compound & case & method & remark & result \\
\hline
shorted capacitor of wurtzite Al0.67Sc0.33N (0001) on Mo(110) and under Ru(0001) & 8 cation planes thick, ordered alloy with zigzag chains of the rarer cation, bcc Mo and hcp Ru strained to fit the film, abrupt single-domain model, at the top electrode & RPBE on r²SCAN+rVV10 geometries & the same calculation in r2SCAN+rVV10 missed its lab check; includes any change in the interface's bonding & electron barrier change ΔΦ$_{n}$ upon polarization switching (away from the electrode minus toward it) -0.06 eV \\
reaction Zr(CH3O)(MeCp)(CH3)* → Zr(CH3O)(CH3)* + (MeCp)* on Si-terminated ZrSi2(021) (axes c < a < b) & - & harmonic transition-state theory on rev-vdW-DF2 & this method missed its lab check on barriers & log10(k$_{1}$/s⁻¹), forward step, T = 200 °C -5.6; log10(k$_{1}$/s⁻¹), forward step, T = 300 °C -1.8; log10(k$_{1}$/s⁻¹), forward step, T = 400 °C 0.9; lg(k$_{rev}$/s⁻¹) at 300 °C, site-normalised, unit coverages 3.2 \\
vacant O site near the amorphous HfO$_{2}$/monolayer WS$_{2}$ interface & 4.3 Å inside amorphous HfO$_{2}$ from interface 2, site coordinated by 4 Hf, Fermi level at the valence band maximum of single-layer WS$_{2}$, relative to O$_{2}$ molecules & r²SCAN+rVV10 & one site in one model; includes a wider rearrangement of the stack; not converged with the cell's size; a lower structure may be missing; not checked against measurements & defect formation energy E$_{f}$ for q = +2 0.90 eV \\
amorphous In-Zn mixed oxide with a molar In-to-Zn ratio of 1:3 & Zn atom (bonded to 4 O; 2.44 Å from the defect) (the higher in coupling of 2 such) at an O vacancy holding two H (charge +2; as one H on metal and a hydroxyl; the missing O was bonded to 3 In and 1 Zn; nearest metals Zn at 1.7 Å, In at 2.0 Å, In at 2.6 Å, In at 3.0 Å and In at 3.6 Å) & HSE06 on r²SCAN geometries & such values missed their lab check; a learned potential made the glass & ⁶⁷Zn quadrupole coupling C_Q (eQV_zz/h) 25.3 MHz \\
gaseous AlMe2(CH2SiMe3) & name: dimethyl(trimethylsilylmethyl)aluminium & binary-encounter-Bethe (BEB) theory on G0W0 levels//ωB97X-D3(BJ) & not checked against measurements & total cross section for ionization by electron impact at 10 eV 0.105 Å²; total cross section for ionization by electron impact at 12 eV 1.09 Å²; total cross section for ionization by electron impact at 15 eV 3.96 Å²; total cross section for ionization by electron impact at 20 eV 10.5 Å²; total cross section for ionization by electron impact at 30 eV 19.2 Å²; total cross section for ionization by electron impact at 50 eV 25.4 Å² \\
AlN & Ge$_{Al}$–Ge$_{Al}$ complex, charge -1, spin 1/2, about Cs symmetry, nucleus: Ge with 3 N at 2.02 to 2.04 Å, part of the defect, 2.81 Å from the atom with the most spin & PBEsol on HSE06 geometries & this charge is never the stable one; the isotropic part lacks core polarization & ⁷³Ge isotropic HF parameter a -92.9 MHz; ⁷³Ge axial hyperfine parameter b (defined by A∥ = a + 2b) -2.85 MHz \\
clean W(110) & band of the bend of NH bonded to C and two W (mixed with the bend of CH bonded to two C and W; the lower in wavenumber of 2 such; 2 modes per cell) at the reacting site after the step aniline → NHPh* + H* (aniline dissociates at a bond to H), cell area 1.1 nm² & r²SCAN+rVV10 & not checked against measurements; the product may have lower forms & infrared intensity I$_{⊥}$ (per cell, field perpendicular to the surface plane) 1.1 km/mol \\
(100)-oriented molybdenum with 5.1 × 10¹⁴ sulfur atoms/cm² added to its bare surface & recoil ejection of Mo from the surface, out-of-plane outward kick to Mo, recoil energy 7.681 eV, surface bonds 9 Mo-Mo and 2 Mo-S, 1.06 Å below the highest atom, 0.79 nm² cell, T 0 K, one MD run & r²SCAN molecular dynamics & - & spin moment inside the atomic spheres of the molybdenum at 149.39 fs 4.39 Bohr magnetons; spin moment inside the atomic spheres of the molybdenum at 196.1 fs 4.53 Bohr magnetons; spin moment inside the atomic spheres of the molybdenum at 251.31 fs 4.56 Bohr magnetons \\